Simulation summary

| compound | space group | case | method | result |
|---|---|---|---|---|
| NiCu₃Ag₂ | P3̄m1 | uniaxial [0001] strain of +2% | r²SCAN+SOC | calculated E_g 0.00 eV |
| Zr4AuAlN2 | P-6m2 | - | DFT-HSE06 | lowest optical-branch frequency at the BZ center (negative for an imaginary mode) 68.08 1/cm |
| tantalum disulfide (TaS₂) | R3̄m | - | vdW-DF-cx | lowest optical-branch frequency at the BZ center (negative for an imaginary mode) 218.4 1/cm |
| Hg4Al | Immm | - | DFT-PBEsol | cell volume per atom 21.9 Å3/atom |
| Na₃Bi₂SbTe₆ | C2/m | - | TASK | electron effective mass 0.20 m_0 |
| Co3PdC | Pm-3m | - | DFT-PBEsol | DOS within ~0.2 eV of E_F 1.210 states/eV per atom; spin polarization near the Fermi level -39.84 %; largest on-site spin moment 1.043 Bohr magnetons |
| ScMnCuPt | F-43m | - | MACE-MPA-0 (machine-learned potential) | cell volume per atom 15.9 Å3/atom |
| HfPdCu | P4/nmm | - | TPSS | ΔH_f -0.50 eV/atom |